Simulation summary

Compound	Symmetry	Case	Method	Remark	Local spin population from Voronoi analysis [electrons]
diamond cubic Si	Fd-3m	Co on Si's site, charge 0, spin 1/2, about C3v symmetry, nucleus: Si with 4 Si at 2.36 to 2.38 Å, 5.92 Å from the atom with the most spin, mean of 6 alike	DD-PBE0 on HSE06 geometries	not fully relaxed; may be spin-contaminated	-0.008